First-principles data

Crystal & Symmetry & System & Method & Remark & Result \\
\hline
PtNi₂ & - & thin film exposing the (001) face, ~11 Å thick & HSE06 & - & theoretical VBM–CBM gap 0.00 eV \\
Pb₄SnSe₂Te₃ (010) surface & C2/m, #12 & t_film = 4.4 Å & PBEsol & - & E_vac − E_VBM 4.75 eV \\
Mg₅Zr₂Ta₂ & Immm, #71 & - & r2SCAN+rVV10 & doubtful: it includes the strain energy of another functional's geometry & ΔH_mix relative to Mg₅Zr₄ (I4/mmm) and Mg₅Ta₄ (I4/mmm) 28.50 meV atom⁻¹ \\
B27 titanium monosilicide & - & Sb_{Ti} center, 1/16 substitution & r2SCAN+SOC & doubtful: it includes the strain energy of another functional's geometry & substitution energy 5.29 eV \\
FrYO₂ (11-20) surface & P6₃/mmc, #194 & t_film = 7.1 Å & HSE06 & - & theoretical minimum direct band gap 2.750 eV \\
BiSF & Pnma, #62 & isolated sheet, 1-layer slab & LDA & - & electron affinity 4.34 eV \\
YbCu₂Si₂ (100) surface & I4/mmm, #139 & t_film = 7.8 Å & HSE06 & - & mean density of states in a window of roughly ±0.2 eV centred on E_F 0.289 states/eV per atom \\
TiTaIr₂Co₄ & P4mm, #99 & Ru_{Ir} center, 1/8 substitution & vdW-DF2 & doubtful: it includes the strain energy of another functional's geometry & substitution energy 0.62 eV \\